Calculated properties

When BiIn(BO3)2 in C2 is calculated with G₀W₀@r²SCAN, before the exciton, the one-shot GW bandgap before subtracting the exciton binding energy is 5.94 eV. We ran G₀W₀@r²SCAN, before the exciton on magnesium aluminum oxide spinel in Fd-3m and found that its one-shot GW bandgap before subtracting the exciton binding energy is 8.77 eV. When Bi2GeO5 in Cmc21 is calculated with G₀W₀@r²SCAN, before the exciton, the one-shot GW bandgap before subtracting the exciton binding energy is 4.30 eV. When Ba$_{2}$(CN$_{2}$)I$_{2}$ in C2/m is calculated with G₀W₀@r²SCAN, before the exciton, the one-shot GW bandgap before subtracting the exciton binding energy is 5.70 eV. When cubic BaSnO3 in Pm-3m is calculated with G₀W₀@r²SCAN, before the exciton, the one-shot GW bandgap before subtracting the exciton binding energy is 2.95 eV. We ran G₀W₀@r²SCAN, before the exciton on lutetium tantalate (LuTaO$_{4}$) in P2/c and found that its one-shot GW bandgap before subtracting the exciton binding energy is 6.58 eV. We ran G₀W₀@r²SCAN, before the exciton on BaMgO$_{2}$ in P3$_{1}$21 and found that its one-shot GW bandgap before subtracting the exciton binding energy is 5.45 eV. We ran G₀W₀@r²SCAN, before the exciton on cubic SrTiO3 in Pm-3m and found that its one-shot GW bandgap before subtracting the exciton binding energy is 3.67 eV. We ran G₀W₀@r²SCAN, before the exciton on In$_{5}$As$_{3}$S$_{3}$ in Cm and found that its one-shot GW bandgap before subtracting the exciton binding energy is 1.57 eV. When Mo$_{2}$Te$_{3}$Se in P2$_{1}$/m is calculated with G₀W₀@r²SCAN, before the exciton, the one-shot GW bandgap before subtracting the exciton binding energy is 0.96 eV. We ran G₀W₀@r²SCAN, before the exciton on Mg2GeO4 in Fd-3m and found that its one-shot GW bandgap before subtracting the exciton binding energy is 6.53 eV. We ran G₀W₀@r²SCAN, before the exciton on L-antimony(III) oxyfluoride and found that its one-shot GW bandgap before subtracting the exciton binding energy is 5.22 eV.